Calculated properties

Compound	Symmetry	System	Functional	Result
LuSnSbO$_6$	P312	-	r2SCAN	enthalpy of formation -2.3 eV/atom
Fe$_3$Ni$_{12}$Ge	P4/mmm	-	r2SCAN	ρ$_{calc}$ 8.98 g/cm³; decomposition energy (negative if stable) 8 meV per atom; E$_{coh}$ 4.76 eV/atom; electronic density of states at the Fermi level N(E$_F$) 0.59 per eV per atom
La$_2$Mo$_2$O$_9$ (LAMOX)	P1	iron at an interstitial site (Fe$_{i}$)	r2SCAN, against HSE06's band edges	donor level below the CBM 0.66 eV; energy separation between the deepest defect level and the nearest band edge 1.95 eV
ScInO3	R-3	-	HSE06	enthalpy of formation -2.6 eV/atom